Computed values

Task: estimate the DFT (PBEsol) result for a neutral Sb interstitial in Rb4FeSbCl12 (space group P4/mmm) (36-atom cell).
Answer: D(E) averaged from about 0.4 eV below to about 0.4 eV above EF 0.168 states/eV per atom, degree of spin polarisation around EF 12.48 %, net spin magnetic moment per cell 9.534 μ_B and maximum site-projected spin moment 3.861 μ_B

Q: What does r2SCAN+rVV10+SOC give for a neutral Ge monovacancy in Ge2Si2TiV (space group F222, no. 22) (36-atom host supercell)?
A: The D(E) averaged from about 0.4 eV below to about 0.4 eV above EF is 0.407 states/eV per atom.